First-principles data

Crystal & Space group & System & Method & Remark & Conduction band minimum below the vacuum level [eV] & experimental value \\
\hline
orthorhombic MgSiN2(100) surface & Pna21, No. 33 & film 13.2 angstroms in thickness & r2SCAN & - & 2.3 & - \\
trigonal Sc2CSe(11-20) surface & P3m1, No. 156 & film 5.7 angstroms in thickness & PBE & - & 2.7 & - \\
monoclinic AlInGa4P4As2(010) surface & Cm, No. 8 & film 17.8 angstroms in thickness & r2SCAN & - & 4.3 & - \\
tetragonal PNbS4(100) surface & I-4, No. 82 & film 11.3 angstroms in thickness & PBEsol & doubtful: the cells may differ in a second way, such as a distortion that only some of them made, so their differences needn't come from the stated change & 5.4 & - \\
trigonal ScGaAlN3(11-20) surface & P3m1, No. 156 & film 4.8 angstroms in thickness & PBE & - & 3.1 & - \\
trigonal ordered InP0.5As0.5(11-20) surface & P3m1, No. 156 & film 4.3 angstroms in thickness & PBE & - & 3.5 & - \\
zinc-blende ZnO(110) surface & - & film 9.8 angstroms in thickness & HSE06@PBE & - & 4.8 & ZnO (P63mc): electron affinity = 4.3 eV (n-type) \\
trigonal Si3GeSn2(11-20) surface & P3m1, No. 156 & H-terminated 6.3 Å slab & PBE & - & 3.4 & - \\